trigonal CaSrN (P3m1), (10-15)-oriented surface; r²SCAN+rVV10; surface energy σ 0.65 J m-2
rhombohedral Rb<sub>2</sub>TeS (R3m); r²SCAN+rVV10; E<sub>f</sub> -0.98 eV per atom
rhombohedral NaFeCO<sub>6</sub>Se (R3); r²SCAN+U; theoretical density 3.79 g/cm3; E<sub>compound</sub> − E<sub>competing</sub> phases 58 meV atom⁻¹
rhombohedral Ti<sub>2</sub>HfPdS<sub>6</sub> (R-3); r2SCAN; E<sub>f</sub> -1.43 eV per atom
orthorhombic Th<sub>5</sub>InTe<sub>4</sub> (Pmma), (115)-oriented surface; r²SCAN+rVV10; surface energy σ 1.05 J m-2
tetragonal Sn<sub>3</sub>GeS<sub>8</sub> (P-4); r²SCAN+rVV10; magnetic moment per atom 0.00 μB/atom
tetragonal Rh<sub>2</sub>Ru<sub>12</sub>Tc<sub>2</sub>Si<sub>16</sub>H (I4mm), ISPIN = 1; r2SCAN; theoretical density 8.49 g/cm3; cohesive energy 5.89 eV per atom; DOS(E<sub>F</sub>) 0.189 per eV per atom
tetragonal GdLiOSe (P4/nmm); r2SCAN; largest local moment 6.85 μ_B; magnetization 0.00 T; FM stabilisation energy against the most favourable competing order -5 meV per magnetic atom
RbBaTaO4 (P4/nmm), (001) surface; r²SCAN+rVV10; ionization energy 3.82 eV
Re2O7 (P212121); r2SCAN; theoretical density 6.08 g/cm3; E<sub>compound</sub> − E<sub>competing</sub> phases -68 meV atom⁻¹; cohesive energy 5.53 eV per atom; vs measured: density 6.1 g/cm³ (298 K), cohesive energy 5.2299 eV per atom (rhombic, 0 K)
ZnScGaTiO6 (P-1); r2SCAN; shear modulus of elasticity 62 GPa; Young's modulus E 163 GPa
KNa2CuGe3Si (Pmn21); r2SCAN; shear modulus of elasticity 16 GPa; Young's modulus E 41 GPa